Calculated properties

When a surface Hf atom (bonded to 6 O, and to N of the adsorbate; 1.5 Å below the adsorbate-free surface's top heavy atom; one of 2 alike) beside the adsorbed product of the step O-Hf(NEtMe)3* + O → O-Hf(NEtMe)2(NMeCHMe)* + OH (earlier: Hf(NEtMe)4 binds at O-H and loses NEtMe as HNEtMe) on monoclinic HfO2(-111) hydroxylated to 2.3 bridged and 2.3 terminal OH groups/nm² (coverage = 0.76/nm2) is calculated with r²SCAN ΔSCF on r²SCAN+rVV10 geometries (remark: its lab check passed, but had no case like this; the product may have lower forms; less sure, as electrons probably drifted into a level that the hole pulls down; less sure for a transition metal in a compound), the Hf 4f7/2 core-level shift with respect to the substrate line is -0.17 eV and the ΔBE_final(Hf 4f7/2) vs. substrate peak is -0.22 eV.